{"formula": "BaSr2O3", "sg": "Immm", "xc": "DFT-HSE06", "mass density [g/cc]": 5.143, "mean nearest-neighbour distance [Å]": 2.489, "unit-cell parameter a [Å]": 3.727, "lattice parameter b [Å]": 4.974, "lattice parameter c [Å]": 12.56, "⟨d_NN⟩ (Sr site, 5-fold coordination) [Å]": 2.458}
{"formula": "rhombohedral Mg2Co3As", "sg": "R-3m, rhombohedral", "xc": "DFT-r2SCAN", "mass density [g/cc]": 6.192, "mean nearest-neighbour distance [Å]": 2.501, "unit-cell parameter a [Å]": 4.973, "lattice parameter c [Å]": 11.28, "⟨d_NN⟩ (Co site, 12-fold coordination) [Å]": 2.634}
{"formula": "monoclinic TaTiMo10", "sg": "C2/m, monoclinic", "xc": "DFT-r2SCAN", "mass density [g/cc]": 10.42, "mean nearest-neighbour distance [Å]": 2.718, "unit-cell parameter a [Å]": 8.939, "lattice parameter b [Å]": 8.926, "lattice parameter c [Å]": 5.250, "lattice angle β of the conventional cell [°]": 115.3}
{"formula": "tetragonal Pt2Ge", "sg": "I4/mmm, tetragonal", "xc": "DFT-r2SCAN", "mass density [g/cc]": 15.43, "mean nearest-neighbour distance [Å]": 2.537, "unit-cell parameter a [Å]": 3.972, "lattice parameter c [Å]": 6.314, "⟨d_NN⟩ (Ge site, 8-fold coordination) [Å]": 2.537}
{"formula": "cubic Zn2VO4", "sg": "Fd-3m, cubic", "experiment": "density = 5200 kg/m³, or 5.2 g/cm³, a = 8.38 Å (inverse spinel)", "xc": "DFT-r2SCAN", "mass density [g/cc]": 5.544, "mean nearest-neighbour distance [Å]": 1.893, "unit-cell parameter a [Å]": 8.381, "mean Zn–neighbor distance (6 nearest neighbors) [Å]": 2.097}
{"formula": "BaSrMg4As4", "sg": "C2/m", "xc": "DFT-r2SCAN", "mass density [g/cc]": 3.967, "mean nearest-neighbour distance [Å]": 2.799, "unit-cell parameter a [Å]": 17.03, "lattice parameter b [Å]": 4.450, "lattice parameter c [Å]": 7.701, "lattice angle β of the conventional cell [°]": 116.9}
{"formula": "trigonal YGa4AlAs6", "sg": "P3m1, trigonal", "xc": "DFT-r2SCAN", "mass density [g/cc]": 4.784, "mean nearest-neighbour distance [Å]": 2.488, "unit-cell parameter a [Å]": 4.056, "lattice parameter c [Å]": 20.57, "mean radius of the first coordination shell around the arsenic site [Å]": 2.503}
{"formula": "monoclinic PbCd2Se2S", "sg": "Cm, monoclinic", "xc": "DFT-r2SCAN", "mass density [g/cc]": 5.608, "mean nearest-neighbour distance [Å]": 2.635, "unit-cell parameter a [Å]": 14.71, "lattice parameter b [Å]": 4.310, "lattice parameter c [Å]": 6.234, "lattice angle β of the conventional cell [°]": 111.2}